formula, system, functional, remark, result
unsupported (001) nanosheet comprising 6 cationic layers of m-HfO2 (P21/c), "26 Å² surface cell, 1 × (one O swapped for 2 Cl) on each of the top and bottom faces", r2SCAN+rVV10, not checked against measurements, "d_1,2 (cation layers numbered from the surface, mean of both surfaces) 2.375 angstrom; d_2,3 (cation layers numbered from the surface, mean of both surfaces) 2.522 angstrom; d_3,4 (cation layers numbered from the surface, mean of both surfaces) 2.542 angstrom"
free-standing (101) slab of nonpolar orthorhombic (Pbcn) Hf0.5Zr0.5O2 with 3 cation layers, "bare slab with cations ordered in alternating Hf and Zr planes, Miller indices for a 4.9 × 5.7 × 5.2 Å cell", r2SCAN+rVV10, "not checked against measurements; the film left that phase as it relaxed, and what it became depends on the search", interlayer spacing between cation layers 1 and 2 (numbered from the surface with the higher vacuum level) 1.157 angstrom; interlayer spacing between cation layers 2 and 3 (numbered from the surface with the higher vacuum level) 2.204 angstrom
a free-standing (111) film of 8 cation layers cut from polar orthorhombic (Pca21) ZrO2, "polar axis c, with 1 × (F⁻ added on the positive face and O replaced by F on the negative face) per 46 Å² cell", r2SCAN+rVV10, not checked against measurements, interlayer separation Δz between cation planes 1 and 2 (plane 1 at the positive polar surface) 2.972 angstrom; interlayer separation Δz between cation planes 2 and 3 (plane 1 at the positive polar surface) 2.959 angstrom; interlayer separation Δz between cation planes 3 and 4 (plane 1 at the positive polar surface) 2.964 angstrom; interlayer separation Δz between cation planes 4 and 5 (plane 1 at the positive polar surface) 2.966 angstrom; interlayer separation Δz between cation planes 5 and 6 (plane 1 at the positive polar surface) 2.966 angstrom; interlayer separation Δz between cation planes 6 and 7 (plane 1 at the positive polar surface) 2.972 angstrom